Calculated properties

PBEsol, with the gap widened to HSE06's run on N2SeZr2 (P6_3/mmc) finished: optical dielectric constant ε∞ with the gap opened to match HSE06 = 9.2, static permittivity εs (HSE06-corrected band gap) = 23.4
PBEsol, with the gap widened to HSE06's run on uzonite (tetraarsenic pentasulfide) finished: optical dielectric constant ε∞ with the gap opened to match HSE06 = 5.7, static permittivity εs (HSE06-corrected band gap) = 7.1
PBEsol, with the gap widened to HSE06's run on calcite-type lutetium borate finished: optical dielectric constant ε∞ with the gap opened to match HSE06 = 3.1, static permittivity εs (HSE06-corrected band gap) = 12.6
PBEsol, with the gap widened to HSE06's run on ZnCN2 (I-42d) finished: optical dielectric constant ε∞ with the gap opened to match HSE06 = 3.3, static permittivity εs (HSE06-corrected band gap) = 6.6
PBEsol, with the gap widened to HSE06's run on ordered AgGa0.5Al0.5O2 (P-3m1) finished: optical dielectric constant ε∞ with the gap opened to match HSE06 = 5.2, static permittivity εs (HSE06-corrected band gap) = 10.1
PBEsol, with the gap widened to HSE06's run on SrTiN2 (P4/nmm) finished: optical dielectric constant ε∞ with the gap opened to match HSE06 = 7.1, static permittivity εs (HSE06-corrected band gap) = 31.7
PBEsol, with the gap widened to HSE06's run on AlCuMg2Se4 (I-42m) finished: optical dielectric constant ε∞ with the gap opened to match HSE06 = 5.1, static permittivity εs (HSE06-corrected band gap) = 7.4
PBEsol, with the gap widened to HSE06's run on lithium calcium silicate (I-42m) finished: optical dielectric constant ε∞ with the gap opened to match HSE06 = 2.8, static permittivity εs (HSE06-corrected band gap) = 10.1
PBEsol, with the gap widened to HSE06's run on antifluorite magnesium silicide finished: optical dielectric constant ε∞ with the gap opened to match HSE06 = 14.0, static permittivity εs (HSE06-corrected band gap) = 21.8
PBEsol, with the gap widened to HSE06's run on ordered Cd0.5Zn0.5SiP2 (I-4) finished: optical dielectric constant ε∞ with the gap opened to match HSE06 = 9.6, static permittivity εs (HSE06-corrected band gap) = 11.7
PBEsol, with the gap widened to HSE06's run on AgAlCl6Cs2 (Fm-3m), carriers: both finished: optical dielectric constant ε∞ with the gap opened to match HSE06 = 3.1, static permittivity εs (HSE06-corrected band gap) = 11.5
PBEsol, with the gap widened to HSE06's run on AlGeO3 (P-31m) finished: optical dielectric constant ε∞ with the gap opened to match HSE06 = 3.2, static permittivity εs (HSE06-corrected band gap) = 7.9
PBEsol, with the gap widened to HSE06's run on Ag2Cu2TiS4 (I-42m) finished: optical dielectric constant ε∞ with the gap opened to match HSE06 = 6.9, static permittivity εs (HSE06-corrected band gap) = 8.2
PBEsol, with the gap widened to HSE06's run on Al2BeN4Si (I-42m) finished: optical dielectric constant ε∞ with the gap opened to match HSE06 = 4.1, static permittivity εs (HSE06-corrected band gap) = 8.4
PBEsol, with the gap widened to HSE06's run on ordered Ga0.25Al0.75N (Pm) finished: optical dielectric constant ε∞ with the gap opened to match HSE06 = 4.3, static permittivity εs (HSE06-corrected band gap) = 8.4
PBEsol, with the gap widened to HSE06's run on K2PdO2 (Immm) finished: optical dielectric constant ε∞ with the gap opened to match HSE06 = 3.6, static permittivity εs (HSE06-corrected band gap) = 8.9